[DFT (PBEsol)] Ge2HfNi2Pd (space group P4mm): D(E) averaged from about 0.4 eV below to about 0.4 eV above EF = 0.856 states/eV per atom
[PET-OMAD-S (machine-learned potential)] Mo4SeS5Te2, sheet: formation enthalpy = -0.74 eV atom⁻¹
[DFT (PBEsol)] Na3Ag3O2I2 (space group P-4m2), neutral Ag vacancy (10-fold site), 30-atom cell, from the pure elements: E_f = 0.71 eV
[DFT (r2SCAN)] C4Si3Ta (space group P3m1): D(E) averaged from about 0.2 eV below to about 0.2 eV above EF = 0.276 states/eV per atom
[DFT (r2SCAN)] Ga2NP (space group P3m1): D(E) averaged from about 0.2 eV below to about 0.2 eV above EF = 0.060 states/eV per atom
[DFT (PBE)] As3Ga2In (space group Imm2), (100) face, t_film = 8.2 Å: surface formation energy = 0.49 J/m^2
[DFT (PBEsol)] rock-salt lead selenide (space group Fm-3m), (001) face, t_film = 12.2 Å: EA = 3.61 eV; vs experiment: PbSe (Fm-3m): electron affinity 4.2 eV
[rev-vdW-DF2] ordered Sn0.5Ge0.5STe0.75Se0.25, atomically thin sheet (remark: doubtful): vacuum work function = 5.54 eV